At the EAM (force field) level, Fe₃Pt₃PdNi₅ (#6) (+1% uniaxial strain parallel to [100]) shows a cell volume per atom of 12.2 Å³ per atom.
At the SCAN level, Hf₃ZrO₈ (#115) shows a calculated minimum direct band gap of 4.890 eV.
According to LDA, TiReS₃Se (#156) has a net magnetization of 0.00 μ_B/atom.
According to PBEsol, CuBiV₂O₇ (#5) has an E_form of -1.87 eV atom⁻¹.
At the PBEsol level, InGaNAs (#156) shows a cell volume per atom of 19.3 Å³ per atom.
According to PET-OMat-S (machine-learned potential), MoNiSi₂ (#31) (remark: without LO-TO splitting) has a highest Γ-point phonon frequency of 441 1/cm.
According to PET-OMAD-S (machine-learned potential), Sn₃Si₂GeO₁₂ (#3) (remark: without LO-TO splitting) has a highest Γ-point phonon frequency of 994 1/cm.
At the GFN1-xTB (tight binding) level, Ga₂AlAs₃ (#156) (biaxial ε_∥ = +1.5%, (0001) plane) shows a cell volume per atom of 23.7 Å³ per atom.
At the LDA level, a nanosheet of TiMoTe₄ (remark: doubtful) shows an E_vac − E_F of 5.21 eV.
At the HSE06@PBE level, GaAl₃P₂As₂ (#6) (uniaxial ε_[001] = +2.4%, ε_⊥ = 0) shows a calculated band gap of 1.89 eV.
According to PBE, a nanosheet of Bi₃SbTe₆ (uniaxial ε = +1.2% along the shortest lattice translation) has an IP of 5.30 eV.
According to PW91, a nanosheet of GeSe₂ has an E_vac − E_F of 5.68 eV.
At the EAM (force field) level, Cu₃Al (#123) (-3% uniaxial strain parallel to [001]) shows a frequency of the lowest Γ-point optical mode (negative values denote imaginary frequencies) of 163.8 1/cm.
According to LDA, Tl₂ClI (#38) has a calculated minimum direct band gap of 1.471 eV.
According to r²SCAN+D3(BJ), SnSTe (#156) (+3% uniaxial strain parallel to [0001]) has an avg. transverse strain ε_T of -0.309 %.
According to PET-OMat-S (machine-learned potential), HfCrN2 (P-6m2) has a bulk modulus of 287 GPa.